{"formula": "wurtzite GaN", "case": "complex formed by Mn at the Ga position and P at the N position, charge 0, spin 2, about C3v symmetry, nucleus: Ga with 4 N at 1.92 to 1.96 Å, 3.25 Å from the atom with the most spin, mean of 6 alike", "xc": "HSE06", "remark": "the isotropic part lacks core polarization", "isotropic ⁶⁹Ga hyperfine coupling a [MHz]": 16.5, "axial ⁶⁹Ga hyperfine coupling b (A∥ = a + 2b) [MHz]": 1.03}